Simulation summary

crystal  space group  system  theory  result
Ta2NbN3  P-62c, hexagonal  -  r2SCAN meta-GGA  density of states within about 0.4 eV of the Fermi energy 0.116 states/eV per atom
TaNbPt  Fmmm, orthorhombic  using the TaNbCo cell parameters  r2SCAN meta-GGA  ⟨d_NN⟩ 2.550 Å; average distance from the Pt site to its 10 nearest neighbors 2.600 Å
Tl2ICl  Amm2  -0.5% biaxial strain in the (001) plane  r2SCAN+rVV10  cell volume per atom 34.3 A^3/atom
rutile titanium(IV) oxide  -  +5.4% shear deformation between [110] and [001]  GFN1-xTB (tight binding)  energy difference ΔE with respect to the unstrained lattice 8.697 meV per atom; τ_shear 5.597 GPa